Computed values

crystal	symmetry	functional	V/N [Å³/atom]
NaPbMnH₆	F-43m, no. 216	WC	10.4
LaRhIn₄Si₂	P4/mmm, no. 123	r2SCAN	22.2